{"formula": "sodium strontium arsenide Na4SrAs2", "sg": "R-3m", "xc": "HSE", "computed least direct gap [eV]": 1.16}
{"formula": "FeTa4Te4", "sg": "Cccm", "xc": "r2SCAN+rVV10", "net moment [μB per atom]": 0.00}
{"formula": "chromium plutonium sulfide CrPuS3", "sg": "Pnma", "xc": "r²SCAN", "density [g/cm³]": 6.97, "energy above competing phases [meV/atom]": 4, "cohesive energy [eV/atom]": 4.72}
{"formula": "lanthanum titanium phosphide La8TiP", "sg": "C2", "xc": "r²SCAN", "net moment [μB per atom]": 0.00}
{"formula": "uranium technetium antimonide UTc2Sb", "sg": "Fm-3m", "xc": "GGA-PBE", "net moment [μB per atom]": 0.30}
{"formula": "Cs2ScSbTe4", "sg": "P2/m", "xc": "r2SCAN+D3", "volume [Å³ per atom]": 37.3}
{"formula": "lead manganese fluoride Pb2MnF6", "sg": "C2/m", "measured": "Pb2MnF6 (tetragonal, P42/nbc): density = 7.1 g/cm³ (powder, pycnometry)", "xc": "r2SCAN+U", "density [g/cm³]": 7.20, "energy above competing phases [meV/atom]": 36}
{"formula": "strontium rhodium silicide Sr2RhSi3", "sg": "Fmmm", "xc": "r²SCAN", "computed band gap [eV]": 0.00}
{"formula": "uranium hafnium boride U2HfB4", "sg": "Immm", "case": "spin-restricted", "xc": "r²SCAN", "volume [Å³ per atom]": 11.8}
{"formula": "lithium aluminum niobium oxide LiAl2NbO6", "sg": "R3", "xc": "r²SCAN", "energy of formation [eV per atom]": -2.99}
{"formula": "barium iron niobium oxide Ba2FeNbO6", "sg": "Fm-3m", "xc": "r²SCAN", "largest atomic moment [μB]": 3.95, "magnetisation [T]": 0.00, "lead of parallel spins over the best other order [meV per magnetic atom]": -32}
{"formula": "thallium iron oxide Tl3Fe5O9", "sg": "P-1", "xc": "r²SCAN", "largest atomic moment [μB]": 3.85, "magnetisation [T]": 0.00, "lead of parallel spins over the best other order [meV per magnetic atom]": -291}
{"formula": "rubidium strontium calcium chloride RbSrCaCl5", "sg": "Ima2", "xc": "evGW0", "computed band gap [eV]": 9.14}
{"formula": "tantalum boride Ta5B3", "sg": "I4/mcm", "xc": "GGA-PBE", "net moment [μB per atom]": 0.00}
{"formula": "potassium chromium fluoride KCr2F6", "sg": "Cmcm", "xc": "r²SCAN", "computed least direct gap [eV]": 1.94}
{"formula": "sodium calcium copper phosphide NaCaCu2P2", "sg": "P6_3/mmc", "xc": "r²SCAN", "net moment [μB per atom]": 0.00}
{"formula": "KOs(PO4)2", "sg": "C2/m", "xc": "HSE", "energy of formation [eV per atom]": -1.91}
{"formula": "Sc-Mn-Co compound Sc2MnCo3", "sg": "R-3m", "xc": "GGA-PBE", "volume [Å³ per atom]": 13.8}
{"formula": "copper indium gallium sulfide Cu2InGaS4", "sg": "I-4", "xc": "GGA-PBE", "density [g/cm³]": 4.46, "energy above competing phases [meV/atom]": 4, "cohesive energy [eV/atom]": 3.56}
{"formula": "nickel aluminum silicide Ni5Al3Si2", "sg": "R-3m", "xc": "GGA-PBE", "shear modulus [GPa]": 57, "Young's modulus [GPa]": 154}
{"formula": "BaS2O7", "sg": "Cc", "xc": "HSE", "net moment [μB per atom]": 0.00}
{"formula": "Hf-W-Ni-Ir compound HfWNi2Ir4", "sg": "Amm2", "xc": "r²SCAN", "volume [Å³ per atom]": 14.1}
{"formula": "V2O3F", "sg": "Pc", "xc": "PBE+U", "volume [Å³ per atom]": 10.6}
{"formula": "RhTeI", "sg": "P2_1/m", "xc": "HSE", "computed least direct gap [eV]": 1.42, "computed band gap with spin-orbit coupling [eV]": 0.96}